Computed values

When InGa3O6 (P-1) is calculated with hybrid DFT (HSE06), the net moment is 0.0 μB per atom. We ran r²SCAN+rVV10 on Ca4MgO5 (I4, tetragonal) and found that its hole self-trapping energy is 0.418 eV and its depth of the self-trapped hole's level is 1.46 eV. When Pd5Sn (Cmme, orthorhombic) is calculated with RPBE, the adsorption energy of H by RPBE is -0.40 eV. When a (10-12)-oriented Sc2HfN3 surface (P-3m1, trigonal) is calculated with the study of adsorption in HSE06+D4 (starting from r²SCAN's structures), the adsorption energy of H by HSE06+D4 is -0.36 eV, the adsorption energy of N by HSE06+D4 is 0.48 eV and the adsorption energy of H less that of N by HSE06+D4 is -0.84 eV. When Tl2MgSiSe4 (I-42m, tetragonal) is calculated with hybrid DFT (HSE06), the calculated least direct gap is 1.14 eV. When Sr3Fe2TeO9 (C2/m, monoclinic) is calculated with DFT (r2SCAN), the volume is 12 Å³ per atom. We ran DFT-PBEsol on GaHf23N12 (Pmm2) and found that its volume is 15 Å³ per atom. We ran r²SCANh on Ag16Zn8ZrSi7Se32 (I-4, tetragonal) and found that its net moment is 0.0 μB per atom. We ran DFT (r2SCAN) on Ho4BiS2 (Cmcm, orthorhombic) and found that its elongation of the equilibrium shape is 1.1, its flatness of the equilibrium shape is 1.06, its share of the equilibrium shape on its main form of face is 52 %, its mean surface energy of the equilibrium shape is 0.88 J/m², its formation energy of a 5 nm particle is -1.427 eV per atom and its sphericity of the equilibrium shape is 0.89. We ran DFT (r2SCAN) on a (110)-oriented Mg2GaSbN4 surface (Pmn2_1, orthorhombic) and found that its surface energy is 1.4 J/m². When Ca4Bi2O (I4/mmm, tetragonal) is calculated with r²SCAN+rVV10, the electrons' distance to the next band at their edge is 0.42 eV, the holes' least distance to the next band, among the states near their edge is 0.00 eV, the hole mass in the lightest direction is 0.32 mₑ, the hole mass in the heaviest direction is 0.60 mₑ, the distance from the holes' edge to the other spin's is 0.00 eV and the holes' distance to the next band at their edge is 0.00 eV. We ran DFT-PBEsol on Sc5Ge4 (Pnma) and found that its mean energy of a set of vacancies is 1.52 eV. We ran hybrid DFT (HSE06) on Ca3MoO6 (R3, rhombohedral) and found that its calculated band gap is 4.1 eV. When Li3Cu4 (R3, rhombohedral) is calculated with DFT (r2SCAN), the volume is 12 Å³ per atom. When BaPbTi2O6 (Amm2, orthorhombic) is calculated with hybrid DFT (HSE06), the volume is 13 Å³ per atom. We ran DFT (r2SCAN) on Ni5Ga6 (P-3m1, trigonal) and found that its energy of formation is -0.4 eV per atom. When BaAu2As4 (Fddd, orthorhombic) is calculated with hybrid DFT (HSE06), the calculated least direct gap is 0.90 eV and the calculated band gap with spin-orbit coupling is 0.62 eV. We ran DFT (r2SCAN) on Rb2NaSmF6 (Fm-3m) and found that its volume is 18 Å³ per atom. We ran DFT (r2SCAN) on the (103) surface of Y3AsS2 (Immm) and found that its adsorption energy of whole H2O in r2SCAN is -0.78 eV. When a (108)-oriented La3Ni3Si7 surface (Amm2, orthorhombic) (no spin) is calculated with DFT (r2SCAN), the surface energy is 1.4 J/m². We ran r²SCAN+rVV10 on RuAuSb6 (C2/m, monoclinic) and found that its volume is 26 Å³ per atom. We ran DFT (LDA) on CdTi4N3 (P6_3/mmc, hexagonal) and found that its density is 6.39 g/cm³, its energy above competing phases is 28 meV/atom and its states at Fermi level is 0.57 per eV per atom. When the (100) surface of MnFe (Pmma) is calculated with RPBE (remark: relaxed again to a b axis 7% shorter than its try's), the adsorption energy of H by RPBE is -0.573 eV. When a (111)-oriented inverse perovskite Ca3TlN surface is calculated with DFT-PBEsol (remark: perhaps lowered by a distortion), the surface energy is 0.8 J/m².